Simulation summary

ωB97M-V/C-PCM//B3LYP-D4 predicts that Ge–O bond cleavage in Ge(OH)₃-OSiH₃ (a cluster model of SiGe oxide) by NH₃ in aqueous solution (3 additional explicit H₂O, etchant at 1 mol L⁻¹, alternative pathway (associative) rather than the lowest found) (remark: this method missed its lab check) has a Δ‡G at 25 °C (greatest increase from the reactants or any preceding local minimum) of 82.2 kJ/mol.
PBE0-D3(BJ)/SMD//B3LYP-D4 gives Ge-Si bond oxidation in an aqueous medium with HO₂⁻ as the oxidant (SiGe represented by a Ge(SiH₃)₂F-SiH₃ cluster) (extra explicit H2O: 3, etchant: 1 mol/L, reaction type: multistep oxidation) (remark: this method missed its lab check; ωB97M-V's barriers for Ge and SiGe are far above those from measured etch rates) an activation free energy at 25 °C (largest rise from the reactants or any earlier minimum, on or off the pathway) of 35.4 kJ/mol and a log10 of the Eyring rate constant per bond (s⁻¹) at 25 °C and 1 M etchant of 6.6.
LC-ωPBE-D3(BJ)/SMD//B3LYP-D4 gives the attack of HCl(aq) that breaks the Si–N bond of Si(NH₂)₃-NH₂ (a cluster representing silicon nitride) (associative mechanism, not the lowest pathway located, 3 additional explicit waters, preformed etchant complex at 1 mol/L) (remark: this method missed its lab check; ωB97M-V's Si-N barriers are far below those from measured etch rates) a Δ‡G at 25 °C (greatest increase from the reactants or any preceding local minimum) of 59.2 kJ/mol.
ωB97M-V/C-PCM//B3LYP-D4 gives the OH⁻ pathway for Si–O cleavage of the SiO_xN_y model cluster SiF₃-OSi(NH₂)₃ in water (3 additional explicit H₂O, etchant at 1 mol L⁻¹, alternative pathway (associative) rather than the lowest found) (remark: this method missed its lab check) a Δ‡G at 25 °C (greatest increase from the reactants or any preceding local minimum) of 61.7 kJ/mol.
PBE0-D3(BJ)/SMD//B3LYP-D4 gives the aqueous reaction Si(OH)₃-N(SiH₃)₂ + HF + H₃O⁺ (Si–N cleavage, silicon nitride cluster model) (1 M pre-complexed etchant, +3 explicit H2O, associative route) (remark: this method missed its lab check; ωB97M-V's Si-N barriers are far below those from measured etch rates) a Δ‡G at 25 °C (greatest increase from the reactants or any preceding local minimum) of 60.2 kJ/mol and a log10 of the per-bond transition state theory rate in s⁻¹ at 25 °C with 1 M preformed etchant complex of 2.3.
ωB97M-V/C-PCM//B3LYP-D4 predicts that the aqueous cleavage of the Ge-Ge bond of Ge(GeH3)F2-GeH3 (a cluster model of germanium) by water (3 further explicit waters, in pure water, direct path with no adduct) (remark: this method missed its lab check; ωB97M-V's barriers for Ge and SiGe are far above those from measured etch rates) has a Δ‡G at 25 °C (greatest increase from the reactants or any preceding local minimum) of 152.3 kJ/mol and a decadic logarithm of the Eyring–Polanyi rate per bond in s⁻¹ at 25 °C in neat water of -13.9.
r²SCAN-D4/SMD//B3LYP-D4 gives HF attack on cluster-modeled low-k organosilicate (Si(OSiH₃)(CH₃)₂-OSiH₃) in water with Si-O bond rupture (3 additional explicit water molecules, 1 M etchant, associative mechanism) (remark: this method missed its lab check) a Δ‡G at 25 °C (greatest increase from the reactants or any preceding local minimum) of 82.1 kJ/mol and a log10 of the Eyring rate constant per bond (s⁻¹) at 25 °C and 1 M etchant of -1.6.
LC-ωPBE-D3(BJ)/SMD//B3LYP-D4 predicts that the aqueous cleavage of the Ge-H bond of Ge(GeH3)2F-H (a cluster model of germanium) by HF (3 further explicit waters, etchant at 1 mol/L, an alternative to the lowest path found, direct path with no adduct) (remark: this method missed its lab check; ωB97M-V's barriers for Ge and SiGe are far above those from measured etch rates) has a Δ‡G at 25 °C (greatest increase from the reactants or any preceding local minimum) of 130.3 kJ/mol.